Computed values

PBEsol on HSE06 geometries predicts that the H–Be complex (H_i–Be_Si) in 4H-SiC (4H polytype, charge 0, spin 1/2, on the quasi-cubic site of Si, about C1 symmetry, nucleus: Si with 4 C at 1.86 to 1.90 Å, 1.86 Å from the atom with the most spin) has a ∫(ρ↑ − ρ↓) dV over the atom's Voronoi cell of 0.003 electrons. DD-PBE0 on HSE06 geometries gives the vacancy–Nb complex (V_O–Nb_Hf) in monoclinic HfO2 (charge +2, spin 1/2, on the O site with 3 Hf at a mean 2.08 Å, about C1 symmetry, nucleus: Nb with 6 O at 1.92 to 2.24 Å, part of the defect and with the most spin) a ∫(ρ↑ − ρ↓) dV over the atom's Voronoi cell of 0.543 electrons.